With transition-state theory on rev-vdW-DF2//r2SCAN+rVV10 (no better than guessing on published processes), we obtain for the initial uptake of bis(ethylcyclopentadienyl)ruthenium with no inhibitor on Co(0001), with a full layer of H in fcc hollows versus methylated amorphous SiO2 (a model of SiOCH), with 2.8 Si-CH3 and 1.4 OH per nm² (precursor at 10 Pa) (remark: this method missed its lab check on sticking probabilities; first steps on ideal surfaces, not a film's selectivity; one patch of a glass that a learned potential made; the limits are for a further step that takes 1 s or no time; the slab may have a lower form; this approach missed its lab check on selectivity; uptake on H-covered Co may be too high; uptake on SiOCH may be too high) a lower limit of log10 of the uptake rate on H-covered Co over that on SiOCH at 150 °C of 1.2 and an upper-bound estimate of lg[R(H-covered Co)/R(SiOCH)], T = 150 °C of 4.2.